Simulation summary

## amorphous 2:3:1 indium-gallium-zinc oxide, H atom (of a hydroxyl; nearest O at 0.975 and 1.94 Å; its O has Ga at 1.88 Å (which has 4 O), In at 2.15 Å (6 O)) at interstitial H (charge +1; as a hydroxyl; nearest metals Ga at 2.4 Å, Ga at 2.6 Å, In at 2.7 Å, Ga at 2.8 Å and Ga at 3.0 Å)
HSE06 on r²SCAN geometries results
remark: such values missed their lab check, which had only other elements; a learned potential made the glass
quadrupole coupling C_Q of ²H: 0.260 MHz
field-gradient asymmetry η: 0.08

## Σ35 (513)[11-2] symmetric tilt grain boundary in fcc Cu, laterally clamped tension normal to the boundary at 0 K, bicrystal with 40 sites, least width 4.4 Å, boundary spacing 12 Å, 450 eV energy cutoff, clean bicrystal length as gauge length, tension counted positive
DFT-PBEsol results
remark: not fully relaxed
normal stress (at 23.25% strain): 13.3 GPa
normal stress (at 24% strain): 13.7 GPa
normal stress (at 27% strain): 13.4 GPa

## NH2/zb-ZnS(110) (clean), not dissociated, surface concentration 0.82E14 cm-2
ωB97M-V//r²SCAN+rVV10 results
remark: the same calculation in r2SCAN+rVV10 missed its lab check
adsorption energy (negative if bound): -1.07 eV

## gaseous FeCpEt(CO)2, name: dicarbonyl(cyclopentadienyl)(ethyl)iron
binary-encounter-Bethe (BEB) theory on Hartree-Fock orbitals with an ωB97M-V threshold results
remark: not checked against measurements
total electron-impact ionization cross section at 50 eV: 21.4 Å²
total electron-impact ionization cross section at 70 eV: 23.5 Å²
total electron-impact ionization cross section at 100 eV: 23.7 Å²
total electron-impact ionization cross section at 200 eV: 19.9 Å²
total electron-impact ionization cross section at 500 eV: 12.3 Å²
total electron-impact ionization cross section at 1000 eV: 7.59 Å²

## bare Ru(0001), band of the bend of CH bonded to two C and Ru (mixed with the C-C stretch of CH bonded to two C and Ru; the 5th highest in wavenumber of 7 such; one mode per cell) at the reacting site after the step RuCp2 → Ru(C5H5)* + C5H5*, 1.0 nm² cell
r²SCAN+rVV10 results
remark: the product may have lower forms
share of the named motion in the band: 44 %

## InP [F-43m], recoiling P atom, bonded to 4 In, 144-atom cell at 0 K, kicked about 3° off [111], 68° from pointing at a bonded neighbour, on a line that passes 2.2 Å from the In atom 4.4 Å ahead
r²SCAN molecular dynamics results
remark: not checked against measurements; from the kinematics of one head-on collision with a free atom
minimum Xe ion energy to give the threshold recoil (for any lasting damage): 14.1 eV
minimum electron energy to give the threshold recoil (for any lasting damage): 111 keV

## boron nitride [F-43m, no. 216], La(B), zero net charge
PBEsol (partly with r²SCAN force constants) + T-matrix results
remark: not checked against measurements; from a small supercell, whose images affect the defect strongly
lowest resonant phonon-scattering frequency (sharp or broad, from the scattering phase shifts): 4.4 THz

## monoclinic ZrO2 [P21/c], Pd on Zr's site, net spin 0 μB at charge 0 and 1 μB at charge -1
DD-r²SCAN results
remark: such values missed their lab check
relaxation energy (charge 0, from the geometry of charge -1): 1.21 eV
Huang Rhys factor (charge 0, from the geometry of charge -1): 22
effective phonon energy (charge 0, along the 0/-1 configuration coordinate): 49 meV
relaxation energy (charge -1, from the geometry of charge 0): 1.28 eV
Huang Rhys factor (charge -1, from the geometry of charge 0): 26
effective phonon energy (charge -1, along the 0/-1 configuration coordinate): 45 meV

## H/Si(110) at a coverage of one H on every top-layer Si atom, etch step (*Si)SiF3 + HCl(g) → *SiH + SiClF3(g) (HCl breaking the last Si-Si back bond; once the site has reacted with 2 HF), 1.25 nm² supercell
RPBE//r²SCAN+rVV10 results
remark: r2SCAN+rVV10 missed its lab check on barriers; a lower path may exist; may include the relief of strain in an etched pit
reverse barrier (from the adsorbed products): 5.68 eV

## pristine monoclinic HfO2(-111), O atom (in C9H21O3Ti; bonded to C and Ti) of the adsorbed product of the step Ti(OiPr)4 → Ti(OiPr)3* + OiPr*, surface concentration Γ = 0.76 nm⁻²
HSE06 ΔSCF on r²SCAN+rVV10 geometries results
remark: its lab check passed, but had no case like this; the product may have lower forms
core-level O 1s binding energy (from the vacuum level of the adsorbate-free surface, calibrated to one measured line): 536.68 eV
core-level O 1s binding-energy shift (relative to the substrate's own line): 1.20 eV

## fluorinated wurtzite ZnO(10-10) slab, 11.9 F per nm², C atom (bonded to 2 H, O and C) of intact adsorbed EtOH, surface concentration Γ = 0.75 nm⁻²
r²SCAN ΔSCF on r²SCAN+rVV10 geometries results
remark: its lab check passed, but had no case like this; the surface is metastable, as it has a lower form
core-level C 1s binding energy (from the vacuum level of the adsorbate-free surface, calibrated to one measured line): 292.43 eV

## θ-aluminum oxide [C2/m, no. 12], H(i)-H(i) complex, charge -1, spin 1/2, about C1 symmetry, nucleus: O with 1 H at 1.50 Å and 3 Al at 1.84 to 1.92 Å, 1.5 Å from the atom with the most spin
DFT-HSE06 results
remark: this charge is never the stable one
isotropic ¹⁷O hyperfine coupling a: -136 MHz
axial ¹⁷O hyperfine coupling b (A∥ = a + 2b): -36.9 MHz
quadrupole coupling eQVzz/h of ¹⁷O: -0.97 MHz
field-gradient asymmetry η: 0.84
net spin on the atom (in its Voronoi cell): 0.222 electrons
net s spin on the atom (in its PAW sphere): 0.016 electrons